formula; symmetry; case; method; result
Fe2CoNi; Pmmm, #47; (001) plane strained biaxially by -1%; LDA; "longest distance from Fe to its first shell of neighbours 2.490 Å; strain normal to the (001) plane 0.595 %"
FeCoNi; P2/m, #10; -0.8% [001] uniaxial strain; PBE; "longest distance from Fe to its first shell of neighbours 2.564 Å; mean transverse strain 0.191 %"
Fe3Ni4Hg; Pmmm, #47; (001) plane strained biaxially by +1.6%; PBE; "longest distance from Fe to its first shell of neighbours 2.742 Å; strain normal to the (001) plane -2.186 %"
CrFePtNi; Pmm2; +1.5% biaxial strain in the (100) plane; r²SCAN; "longest distance from Fe to its first shell of neighbours 2.860 Å; strain normal to the (100) plane -0.837 %"